Within DFT-r2SCAN, Zn replacing Hg (Zn_Hg) (site 1 of 3) in Cd2Hg5Te7 (No. 119) (1 out of 10) is found to have a substitution energy of -0.67 eV.
Within rev-vdW-DF2, Zn substituting for Au (6-fold site) in Au7InSn2Sb2 (Fmmm) (1 in 14) (remark: doubtful: it includes the strain energy of another functional's geometry) is found to have a substitution energy of 0.20 eV.
Within BEEF-vdW, Cl replacing Br (Cl_Br) (site 2 of 2) in CaHBr2 (No. 2) (1 out of 16) (remark: doubtful: it includes the strain energy of another functional's geometry) is found to have a substitution energy of -0.40 eV.
Within DFT-r2SCAN, Bi replacing Sn (Bi_Sn) in AuSnAs (No. 156) (1 out of 9) is found to have a substitution energy of 0.30 eV.
Ge replacing Sb (Ge_Sb) (site 2 of 3) in Ga3AlAsSb3 (No. 1) (1 out of 12) was studied in DFT-HSE06, where its substitution energy equals 1.02 eV.
Within DFT-HSE06, Hf replacing Y (Hf_Y) (site 1 of 2) in hexagonal YGaO3 (No. 185) (1 out of 6) is found to have a substitution energy of 1.64 eV.
Within PBEsol+D3(BJ), Bi replacing Cd (Bi_Cd) in CdSiP2 (cadmium silicon phosphide) (No. 122) (1 out of 10) (remark: doubtful: it includes the strain energy of another functional's geometry) is found to have a substitution energy of 2.15 eV.
Sb replacing Te (Sb_Te) in AgCd2AlTe4 (No. 121) (1 out of 16) was studied in PET-OMat-S (machine-learned potential), where its substitution energy equals 1.23 eV.
In replacing Cd (In_Cd) in TlCdZrF7 (No. 63) (1 out of 4) was studied in PET-OMat-S (machine-learned potential), where its substitution energy equals -0.08 eV.
As replacing Sn (As_Sn) in a sheet of TiNiSnS3 (1 out of 6) was studied in DFT (LDA) (remark: doubtful: it includes the strain energy of another functional's geometry), where its substitution energy equals 0.34 eV.
Te replacing S (Te_S) in Ag2HgSiSSe3 (No. 8) (1 out of 4) was studied in r²SCAN+D3(BJ), where its substitution energy equals 0.92 eV.
Hf replacing Nb (Hf_Nb) in NbW2Ge2Si4 (No. 42) (1 out of 4) was studied in SevenNet-0 (machine-learned potential), where its substitution energy equals -0.03 eV.
Within DFT-r2SCAN, S replacing Te (S_Te) in Cd4Se3Te (No. 38) (1 out of 4) is found to have a substitution energy of -0.64 eV.
Within OFR2, Ga substituting for Al in LaZnAl (P4/nmm) (1 in 8) (remark: doubtful: it includes the strain energy of another functional's geometry) is found to have a substitution energy of -0.16 eV.
Cl replacing Te (Cl_Te) in Cu2CdSiS2Te2 (No. 5) (1 out of 8) was studied in PET-OMAD-S+D3(BJ) (machine-learned potential), where its substitution energy equals -0.19 eV.
Bi substituting for Se (site 2 of 2) in SeO2 (Pmc21) (1 in 8) was studied in PET-OMat-S (machine-learned potential) (remark: doubtful: it includes the strain energy of another functional's geometry), where its substitution energy equals -0.24 eV.
Au replacing Pt (Au_Pt) in La8RuIrPt2 (No. 10) (1 out of 8) was studied in DFT-HSE06, where its substitution energy equals 1.33 eV.
As replacing Sn (As_Sn) (next to 2 Si and 2 Sn) in SiSn (No. 1) (1 out of 16) was studied in MACE-MPA-0 (machine-learned potential), where its substitution energy equals -0.31 eV.
Mg substituting for Ag in Au2Ag (Fddd) (1 in 8) was studied in DFT-HSE06, where its substitution energy equals -1.36 eV.
Within vdW-DF-C09, Ag replacing In (Ag_In) (8-fold site) in IrIn3 (No. 136) (1 out of 24) (remark: doubtful: it includes the strain energy of another functional's geometry) is found to have a substitution energy of 0.12 eV.
Ga replacing Al (Ga_Al) (next to 1 Ag, 6 Al and 5 Cu) in Ag3Cu2Al5 (No. 8) (1 out of 15) was studied in SCAN+rVV10 (remark: doubtful: it includes the strain energy of another functional's geometry), where its substitution energy equals 0.21 eV.
Bi substituting for Te in Zn4Se3Te (Pmm2) (1 in 4) was studied in optB86b-vdW (remark: doubtful: it includes the strain energy of another functional's geometry), where its substitution energy equals 1.46 eV.
Within DFT-HSE06, C replacing P (C_P) in YCo2SiP (No. 107) (1 out of 5) (remark: doubtful: it includes the strain energy of another functional's geometry) is found to have a substitution energy of 3.33 eV.
Within r²SCAN+SOC, In replacing Ta (In_Ta) in TaRe3S4Te4 (No. 160) (1 out of 4) (remark: doubtful: it includes the strain energy of another functional's geometry) is found to have a substitution energy of 2.21 eV.
Within MACE-MPA-0 (machine-learned potential), Cd replacing Bi (Cd_Bi) in ScBi2AlO6 (No. 14) (1 out of 8) is found to have a substitution energy of 0.39 eV.
P replacing C (P_C) in Ti2C (dititanium carbide) (No. 166) (1 out of 12) was studied in r²SCAN+D3(BJ) (remark: doubtful: it includes the strain energy of another functional's geometry), where its substitution energy equals 0.69 eV.
Within PET-OMat-S (machine-learned potential), I replacing Te (I_Te) (site 3 of 4) in Hg2Zn3SeTe4 (No. 8) (1 out of 12) is found to have a substitution energy of 0.20 eV.
Within PET-OMat-S (machine-learned potential), Cd replacing Y (Cd_Y) in A-type yttrium oxide (No. 164) (1 out of 18) is found to have a substitution energy of 6.92 eV.
Cd replacing Sb (Cd_Sb) in Cu3SbS4 (No. 31) (1 out of 4) was studied in DFT-PBEsol, where its substitution energy equals -0.40 eV.
Within DFT-PBEsol, Y substituting for Ir in NbIr (P4/mmm) (1 in 16) (remark: doubtful) is found to have a substitution energy of 2.47 eV.
B substituting for C (site 2 of 5) in Zr2Ta2MoC5 (Imm2) (1 in 15) was studied in r²SCAN+SOC (remark: doubtful: it includes the strain energy of another functional's geometry), where its substitution energy equals 0.10 eV.
Within PET-OMat-S (machine-learned potential), K replacing Cs (K_Cs) in Cs2AsBr5 (No. 107) (1 out of 8) is found to have a substitution energy of 0.36 eV.